Computed values

DFT-PBEsol run on Ca₄Pd₄ZnHg (C2/m, #12) (remark: without LO-TO splitting) finished: top optical phonon = 221 cm-1
optB88-vdW run on β-NiAl, shear strain of +2.25% between the [001] and [110] directions (remark: without LO-TO splitting) finished: top optical phonon = 296 cm-1